First-principles data

Crystal, Symmetry, Case, Theory, Result, experiment
TiIr, "Pnma, no. 62", -, HSE06, lowest zone-centre optic mode frequency (negative when imaginary) 81.14 cm^-1, -
PbCd3S4, Cm, -, r2SCAN, lowest zone-centre optic mode frequency (negative when imaginary) 32.90 cm^-1, -
ZnAl2O4 spinel, -, under biaxial strain of -2% in the (110) plane, r2SCAN+D3(BJ)-ATM, lowest zone-centre optic mode frequency (negative when imaginary) 196.0 cm^-1; average electronic part of the relative permittivity 3.199; direction-averaged n(0) 1.788, "unstrained ZnAl2O4 (gahnite, Fd-3m): refractive index = 1.8 (at 589 nm, approximate value)"
MgCdSSe, "Pmm2, no. 25", at a pressure of 0.5 GPa, PBEsol, lowest zone-centre optic mode frequency (negative when imaginary) 61.16 cm^-1; average lattice thermal conductivity at 300 K 7.753 W/m-K; average lattice thermal conductivity of the isotopically pure crystal at 300 K 7.992 W/m-K, -
FeIn2Si, "P6_3/mmc, no. 194", -, PBEsol, lowest zone-centre optic mode frequency (negative when imaginary) -74.32 cm^-1, -
Cd2HgS2Te, "P3m1, no. 156", -, PET-OMat-S (machine-learned potential), lowest zone-centre optic mode frequency (negative when imaginary) 21.01 cm^-1, -
CaPdAl6, "P4/mmm, no. 123", -, SG4, lowest zone-centre optic mode frequency (negative when imaginary) 106.4 cm^-1, -
Rh2In3, P-3m1, -1.6% uniaxial strain along [0001], r2SCAN, lowest zone-centre optic mode frequency (negative when imaginary) 103.8 cm^-1, -
BaCaCu2Ag2, P-3m1, -, HSE06, lowest zone-centre optic mode frequency (negative when imaginary) 59.38 cm^-1, -
MgZrIrIn, "F-43m, no. 216", +3% strain applied along the [110] axis, PBEsol, lowest zone-centre optic mode frequency (negative when imaginary) 119.1 cm^-1, -
Ca3Cu2Zn2P4, P-3m1, "-4.5% uniaxial strain along [0001], other dimensions held", PBEsol, lowest zone-centre optic mode frequency (negative when imaginary) 61.41 cm^-1, -
MgZn5Se6, P3m1, -, MACE-MPA-0+D3(BJ) (machine-learned potential), lowest zone-centre optic mode frequency (negative when imaginary) 27.99 cm^-1, -
LuZn3InO6, "R3m, no. 160", -, r2SCAN, lowest zone-centre optic mode frequency (negative when imaginary) 47.58 cm^-1; average electronic part of the relative permittivity 4.272; direction-averaged n(0) 2.067, -
MgZn7S7Se, "P3m1, no. 156", -, PBEsol, lowest zone-centre optic mode frequency (negative when imaginary) 28.28 cm^-1; average lattice thermal conductivity at 300 K 13.68 W/m-K; in-plane (⊥ c) lattice thermal conductivity at 300 K 15.64 W/m-K; lattice thermal conductivity κL along c at 300 K 9.764 W/m-K; average lattice thermal conductivity of the isotopically pure crystal at 300 K 14.65 W/m-K, -
Li2YRhO4, P2/m, on the lattice of Li2ScRhO4, SevenNet-l3i5 (machine-learned potential), lowest zone-centre optic mode frequency (negative when imaginary) 103.6 cm^-1, -
FrRbK2OI2, "I4mm, no. 107", -, r2SCAN, lowest zone-centre optic mode frequency (negative when imaginary) 30.83 cm^-1; average electronic part of the relative permittivity 2.893; direction-averaged n(0) 1.701, -
Ta2Ru, "P-3m1, no. 164", -, r2SCAN, lowest zone-centre optic mode frequency (negative when imaginary) 134.7 cm^-1, -
Ga2AlAs3, "P3m1, no. 156", under biaxial strain of +3.6% in the (0001) plane, PET-OMat-S (machine-learned potential), lowest zone-centre optic mode frequency (negative when imaginary) 38.92 cm^-1, -
Ti2Hf3CN4, P-6m2, -, PET-OMat-S (machine-learned potential), lowest zone-centre optic mode frequency (negative when imaginary) 49.70 cm^-1, -
B2NP, "Pmc2_1, no. 26", -, PBEsol, lowest zone-centre optic mode frequency (negative when imaginary) 243.0 cm^-1, -
3R-CuInO2, -, sheared by +2.4% between the [0001] and [1-100] axes, HSE06, lowest zone-centre optic mode frequency (negative when imaginary) 125.2 cm^-1, -
SnO2, P21, -, SevenNet-0 (machine-learned potential), lowest zone-centre optic mode frequency (negative when imaginary) 10.16 cm^-1, -
MgGeSnS3, "P3m1, no. 156", -, PET-OMat-S (machine-learned potential), lowest zone-centre optic mode frequency (negative when imaginary) -27.70 cm^-1, -
Li4OBr2, "I4/mmm, no. 139", "uniaxial [110] strain of +2.25%, laterally clamped", HSE06, lowest zone-centre optic mode frequency (negative when imaginary) 77.06 cm^-1, -